Oxygen-site nitrogen in t-HfO2 (biaxial ε_∥ = -2% on (001), 6.25% N) was studied in PBEsol, where its cell parameter a equals 3.481 Å, its c equals 5.215 Å, its ⟨d⟩ from the doped site to its 2 NNs equals 2.075 Å and its ΔV/V (per-atom volumes) equals 0.671 %.
A neutral oxygen vacancy (next to 3 Mg and 3 Zn) in ordered Mg0.6Zn0.4O (C2/m, no. 12) (30 atoms per supercell) was studied in PBE, where its average outward displacement of the defect's nearest neighbors equals -0.057 Å and its maximum displacement of a host atom from its unrelaxed position equals 0.279 Å.
The (001) facet of In-Ga compound In2Ga (I4/mmm, no. 139) (thickness t = 12.6 Å) was studied in PBEsol, where its average distance from each atom to its closest neighbor equals 3.079 Å, its slab thickness d between the centres of the outermost atoms equals 10.68 Å and its closest atom–atom distance equals 3.079 Å.
Lithium-site aluminum (next to 4 Ag and 4 Li) in Li-Ag-Pb-Bi compound Li4Ag2PbBi (R3m, no. 160) (substitution level 1/16) was studied in PBE (remark: doubtful: it includes the strain energy of another functional's geometry), where its ΔE_sub equals 1.09 eV.
the Ag-Cu-Sn compound AgCu2Sn (P21/m, no. 11) was studied in r2SCAN, where its mean density of states in a window of roughly ±0.2 eV centred on E_F equals 0.242 states/eV per atom.
the Ni-Ir compound NiIr (P4/mmm, no. 123) was studied in SevenNet-0 (machine-learned potential), where its ΔH_f equals 0.03 eV per atom.
Within PBE, the (10-10) facet of wurtzite CdS (P63mc, no. 186) (thickness t = 7.3 Å) is found to have an average distance from each atom to its closest neighbor of 2.487 Å, a slab thickness d between the centres of the outermost atoms of 5.333 Å and a closest atom–atom distance of 2.446 Å.
Within PBE, a neutral gallium vacancy in rhombohedral perovskite LaGaO3 (30 atoms per supercell) is found to have a total magnetic moment per cell of 3 μB and a maximum site-projected spin moment of 0.416 μB.
A neutral Ta vacancy in Ta2PdS6 (C2/m) (27-atom cell) was studied in rev-vdW-DF2, where its mean density of states in a window of roughly ±0.4 eV centred on E_F equals 0.228 states/eV per atom.
Within PBE, platinum-site nickel in half-Heusler LuPtBi (F-43m, no. 216) (25% Ni-doped) is found to have a mean density of states in a window of roughly ±0.4 eV centred on E_F of 0.110 states/eV per atom.
Within HSE06@PBE, the (0001) facet of hexagonal diamond Si (P63/mmc, no. 194) (film thickness: 9.5 Å, termination: H) is found to have a VBM depth below vacuum of 4.95 eV.
The (100) facet of Y-Pt-Ga compound YPtGa3 (I-4m2, no. 119) (thickness t = 4.1 Å) was studied in MACE-MPA-0 (machine-learned potential), where its E_surf equals 0.99 J m-2.
Cobalt-site nickel (4-fold site) in linnaeite (Co3S4) (16.7% Ni-doped) was studied in LDA, where its mean density of states in a window of roughly ±0.4 eV centred on E_F equals 0.515 states/eV per atom.
Within PBEsol, tin-site gallium in SnSi2Ge3 (P3m1, no. 156) (substitution level 1/4) is found to have a mean density of states in a window of roughly ±0.4 eV centred on E_F of 0.097 states/eV per atom.
The (11-20) facet of NaBiSeTe (R3m, no. 160) (thickness t = 4.4 Å) was studied in HSE06, where its computed energy gap equals 2.42 eV.
Al3In5N4P4 (Cm) was studied in r2SCAN, where its mean density of states in a window of roughly ±0.4 eV centred on E_F equals 0.068 states/eV per atom.
Within PBE, a neutral gallium vacancy (site 2 of 5) in InGa5N6 (indium gallium nitride) (Pm, no. 6) (24-atom cell, chemical potentials of the pure elements) is found to have a defect formation energy of 6.65 eV.
A sheet of Sn2Ge6S3Se5 (Pm) (2 layers) was studied in rev-vdW-DF2, where its average distance from each atom to its closest neighbor equals 2.542 Å, its thickness d from the bottommost to the topmost atom equals 19.39 Å and its avg. interlayer spacing equals 11.10 Å.
Within HSE06@PBE, the (110) facet of Li2SiO3 (Cmc21, no. 36) (thickness t = 4.6 Å) is found to have a VBM depth below vacuum of 7.82 eV.
Within MACE-MPA-0 (machine-learned potential), K2NO8I (I-4m2, no. 119) is found to have a maximum zone-centre phonon frequency ω_max of the modelled cell of 817.5 cm⁻¹.
Within PBEsol, the (0001) facet of Fe-Sn compound Fe3Sn (P63/mmc, no. 194) (thickness t = 6.4 Å) (remark: doubtful) is found to have a mean density of states in a window of roughly ±0.2 eV centred on E_F of 0.708 states/eV per atom and a near-E_F spin polarization of -27.22 %.
Within PBE0@PBE, a 2D sheet of litharge (PbO) (3-layer-thick film) is found to have a VBM depth below vacuum of 5.24 eV.
A neutral Te vacancy (site 4 of 5) in Ge2BiSbTe5 (Cm) (36-atom cell) was studied in PBEsol, where its average outward displacement of the defect's nearest neighbors equals -0.071 Å and its maximum displacement of a host atom from its unrelaxed position equals 0.738 Å.
Within PBEsol, the (11-20) surface of γ-MoC (P-6m2) (4.3 Å film) is found to have an E_surf of 3.78 J m-2.